Calculated properties

- MgB$_2$O$_4$ [C2/c]: r2SCAN K$_0$ 166 GPa
- Li$_2$Nd$_3$In$_4$ [Amm2]: r2SCAN K$_0$ 49 GPa
- YNi$_2$Ge$_2$ [I4/mmm]: r2SCAN K$_0$ 129 GPa
- Sc$_3$AsN [Cmcm]: r2SCAN K$_0$ 120 GPa
- Pr$_2$CuFeO$_6$ [P2$_1$/c]: r²SCAN+U+rVV10 K$_0$ 174 GPa
- AgTiF$_6$ [P-1]: r2SCAN K$_0$ 20 GPa
- YAu [Cmcm]: r2SCAN K$_0$ 90 GPa
- CoPd$_8$ [I4/mmm]: r2SCAN K$_0$ 182 GPa
- Ca3SiBr2 [C2/m]: r2SCAN K$_0$ 28 GPa
- V5GaC2 [Immm]: r2SCAN K$_0$ 230 GPa
- C6H8O2N3Cl [P21/c]: r²SCAN+D4 K$_0$ 13 GPa
- CaLaNiMoO$_6$ [Pc]: r²SCAN+U K$_0$ 162 GPa
- La3Ge2Si2 [C2/m]: r2SCAN K$_0$ 71 GPa
- Li$_4$BeF$_6$ [Cc]: r2SCAN K$_0$ 39 GPa
- Sr$_2$Ga$_2$O$_5$ [Pbca]: r2SCAN K$_0$ 80 GPa
- Cu3Ti3S8 [R-3m]: r2SCAN K$_0$ 95 GPa
- ZrMnSi [Pnma]: r2SCAN K$_0$ 128 GPa
- Ti$_2$CrRh [P4/mmm]: r2SCAN K$_0$ 168 GPa
- Y$_3$Ag [Pnma]: r2SCAN K$_0$ 47 GPa
- TiV3O9 [C2/m]: r²SCAN+U K$_0$ 136 GPa
- Ge$_4$Se$_3$S [P-1]: r²SCAN+rVV10 K$_0$ 29 GPa
- Sc$_2$Fe$_3$Ir [P6$_3$/mmc]: r2SCAN K$_0$ 128 GPa
- Li$_2$BeSiS$_4$ [I-4]: r2SCAN K$_0$ 54 GPa
- CaNi$_3$Zn$_2$ [Cmmm]: r2SCAN K$_0$ 112 GPa
- CoSeO3·H2O [#14]: r²SCAN+U+rVV10 K$_0$ 35 GPa
- Cs$_2$NaAl$_3$F$_{12}$ [R-3m]: r2SCAN K$_0$ 55 GPa
- Ba$_2$MgTeO$_6$ [Fm-3m]: r2SCAN K$_0$ 126 GPa
- ZrMn6GaSn5 [P-6m2]: r2SCAN K$_0$ 70 GPa
- Fe2B2O5 [P-1]: r²SCAN+U K$_0$ 130 GPa
- BaGaF$_5$ [P2$_1$2$_1$2$_1$]: r2SCAN K$_0$ 47 GPa
- BaSe2O5 [P21/c]: r2SCAN K$_0$ 39 GPa
- Y$_2$AuS [Cmcm]: r2SCAN K$_0$ 93 GPa